Computed values

## WC-type ZrSe (space group P6̄m2)
PBEsol results
V/N: 19 Å³ per atom

## defect chalcopyrite Al₂HgS₄, germanium on the aluminum site (site 2 of 2), 1 in 16
PBEsol results
ΔE_sub: 2.9 eV

## MoYN₃ (110) surface (space group Pmc2₁), 12.1 Å film
PBEsol results
CBM depth below vacuum: 4.7 eV

## NiPd₃Pt₄ (space group C2/m), neutral nickel-on-palladium antisite (next to 2 Ni, 2 Pd and 8 Pt), 32-atom cell
r²SCAN results
average nearest-neighbor outward relaxation at the defect site: -0.041 Å
largest displacement of a host atom: 0.123 Å

## SnZn₂SiAs₄ (space group I4̄2m), neutral interstitial silicon, 32-atom cell
PBEsol results
remark: doubtful
total spin moment m_s of the cell: 0.474 μ_B
largest on-site spin moment: 0.047 μ_B

## PtSSe (space group C2/m), 2D slab, 4 layers
HSE12 results
computed lowest direct band-gap energy E_dir: 1.606 eV

## Ta₂Hf₅C₇ (space group C2/m), nitrogen on the carbon site (site 4 of 4), 1 in 21
HSE06 results
electronic density of states near the Fermi level (within about 0.4 eV): 0.182 states/eV per atom

## Mg₂BrI₃ (space group Pm)
PET-MAD-S 1.6+D3(BJ) (machine-learned potential) results
V/N: 32 Å³ per atom